Calculated properties

DFT-HSE06 gives orthorhombic Sr2SnO3Se (Ama2) a minimum optical phonon frequency ω_min at the Γ point (imaginary modes negative) of -71.64 cm-1. DFT-PBEsol gives trigonal PbSi2Ge3 (P3m1) (lattice fixed to that of SnSi2Ge3) a minimum optical phonon frequency ω_min at the Γ point (imaginary modes negative) of 21.42 cm-1. MACE-MPA-0 (machine-learned potential) gives tetragonal Pb4Zr3O10 (I4/mmm) (lattice fixed to that of Ba4Zr3O10) a minimum optical phonon frequency ω_min at the Γ point (imaginary modes negative) of -122.6 cm-1. HSE06+D3 predicts that tetragonal GaPSe4 (P-42c) (at 0.5 gigapascals) has a minimum optical phonon frequency ω_min at the Γ point (imaginary modes negative) of 40.76 cm-1. DFT-PBEsol gives rhombohedral Sn4Se3Te (R-3m) a minimum optical phonon frequency ω_min at the Γ point (imaginary modes negative) of 32.32 cm-1. DFT-HSE06 gives tetragonal Sr4BaS5 (I4/mmm) a minimum optical phonon frequency ω_min at the Γ point (imaginary modes negative) of 48.14 cm-1. MACE-MPA-0 (machine-learned potential) gives B2 cobalt monoaluminide (Pm-3m) (+1% biaxial strain parallel to (111)) a minimum optical phonon frequency ω_min at the Γ point (imaginary modes negative) of 270.6 cm-1. DFT-PBEsol predicts that cubic NaAuTe (F-43m) has a minimum optical phonon frequency ω_min at the Γ point (imaginary modes negative) of 22.61 cm-1. DFT-PBEsol gives orthorhombic cesium lead tribromide (Pnma) (under uniaxial strain of -2.4% in the [100] direction) a minimum optical phonon frequency ω_min at the Γ point (imaginary modes negative) of 19.07 cm-1, a relative permittivity εr (electronic contribution, averaged over directions) of 4.124 and a polarization-averaged long-wavelength refractive index of 2.031. DFT-HSE06 predicts that tetragonal yttrium dicarbide (I4/mmm) has a minimum optical phonon frequency ω_min at the Γ point (imaginary modes negative) of 331.7 cm-1. DFT-PBEsol predicts that TiVTaC3 (Imm2) has a minimum optical phonon frequency ω_min at the Γ point (imaginary modes negative) of 178.5 cm-1. DFT-PBEsol predicts that HfTi2Re (Immm) has a minimum optical phonon frequency ω_min at the Γ point (imaginary modes negative) of 111.7 cm-1.